Compound  Functional  Remark  Calculated insulator gap [eV]
amorphous Al0.8Ca0.2O1.4 on 4H-SiC  dielectric-dependent PBE0  a learned potential made the glass  6.984
amorphous Al0.9Hf0.1O1.55 on 4H-SiC  dielectric-dependent PBE0  a learned potential made the glass  7.107
Si–amorphous Hf₀.₄Zr₀.₆O₂ interface  dielectric-dependent PBE0  a learned potential made the glass; this method failed its lab check  5.633
4H-SiC–amorphous Al₀.₉Ti₀.₁O₁.₅₅ interface  dielectric-dependent PBE0  a learned potential made the glass  6.972
Si–amorphous La₀.₅Si₀.₅O₁.₅N₀.₁₇ interface  dielectric-dependent PBE0  a learned potential made the glass; this method failed its lab check  5.718
Ge₇Sn–amorphous HfMgO₃ interface  dielectric-dependent PBE0  a learned potential made the glass; this method failed its lab check  6.166
GaSb–amorphous Hf₂P₂O₉ interface  dielectric-dependent PBE0  a learned potential made the glass; this method failed its lab check  8.320
4H-SiC–amorphous Zr₀.₇Ti₀.₃O₁.₄₅N₀.₃₆ interface  dielectric-dependent PBE0  a learned potential made the glass  3.907